Computed values

the gas-phase dissociation Se(CF3)2⁻ → Se(CF3)⁻ + CF3 / ωB97M-V//ωB97X-D3(BJ) (remark: not checked against measurements) / dissociation energy at 0 K 0.58 eV
gas-phase dissociation ZnEt(OiPr)⁺ → ZnEt⁺ + OiPr / ωB97M-V//ωB97X-D3(BJ) (remark: not checked against measurements) / dissociation energy at 0 K 2.00 eV
gas-phase dissociation InMe3(PMe3)⁻ (in loosely held pieces) → InMe3⁻ + PMe3 / ωB97M-V//ωB97X-D3(BJ) (remark: not checked against measurements; the ion is at best metastable; a dipole-bound anion wouldn't show in this basis) / dissociation energy at 0 K 0.23 eV
the gas-phase dissociation Sn(SiMe3)Cl3⁺ → SnCl3⁺ + SiMe3 / ωB97M-V//ωB97X-D3(BJ) (remark: not checked against measurements) / dissociation energy at 0 K 2.81 eV
the gas-phase dissociation Ir(acac)2⁺ → Ir(acac) + acac⁺ (rearranged), acac: acetylacetonato / ωB97M-V//ωB97X-D3(BJ) (remark: not checked against measurements) / dissociation energy at 0 K 6.47 eV
the gas-phase dissociation BCl2(OH)⁺ → BCl(OH) + Cl⁺ / ωB97M-V//ωB97X-D3(BJ) (remark: not checked against measurements) / dissociation energy at 0 K 7.00 eV
gas-phase dissociation AlH(NHtBu)⁻ → Al(NHtBu) + H⁻ / ωB97M-V//ωB97X-D3(BJ) (remark: not checked against measurements) / dissociation energy at 0 K 1.97 eV
the gas-phase dissociation Ag(MeCp)⁺ (rearranged) → Ag + MeCp⁺ / ωB97M-V//ωB97X-D3(BJ) (remark: not checked against measurements; a ground state's spin is unsure) / dissociation energy at 0 K 2.64 eV
gas-phase dissociation TiF2(NMe2)⁺ → TiF2 + NMe2⁺ / ωB97M-V//ωB97X-D3(BJ) (remark: not checked against measurements; unsure, as CCSD(T) disagrees; a ground state's spin is unsure; the ion is taken intact, though it has a lower isomer) / dissociation energy at 0 K 4.82 eV
reaction SnH⁺(g) → Sn(g) + H⁺(g) / ωB97M-V//ωB97X-D3(BJ) (remark: not checked against measurements; an atom's spin-orbit lowering may be too small) / dissociation energy at 0 K 8.73 eV
reaction AlF2Cl⁺(g) → AlF2⁺(g) + Cl(g) / ωB97M-V//ωB97X-D3(BJ) (remark: not checked against measurements) / dissociation energy at 0 K 1.42 eV
reaction CF3CH2OCF2CHF2⁺(g) → CHF2CF2OCH2(g) + CF3⁺(g), parent molecule: 1,1,2,2-tetrafluoroethyl 2,2,2-trifluoroethyl ether / ωB97M-V//ωB97X-D3(BJ) (remark: not checked against measurements) / dissociation energy at 0 K 1.98 eV
gas-phase unimolecular decomposition of the ZrF3 cation to ZrF2 + F⁺ / ωB97M-V//ωB97X-D3(BJ) (remark: not checked against measurements; a ground state's spin is unsure) / dissociation energy at 0 K 16.48 eV
loss of AsH3 from gas-phase AlH(AsH3)⁺ to form AlH⁺ / ωB97M-V//ωB97X-D3(BJ) (remark: not checked against measurements) / dissociation energy at 0 K 1.22 eV
the gas-phase dissociation B(OiPr)⁺ → B + OiPr⁺ (rearranged) / ωB97M-V//ωB97X-D3(BJ) (remark: not checked against measurements) / dissociation energy at 0 K 3.33 eV
the gas-phase dissociation HfS2⁺ → HfS + S⁺ / ωB97M-V//ωB97X-D3(BJ) (remark: not checked against measurements) / dissociation energy at 0 K 6.61 eV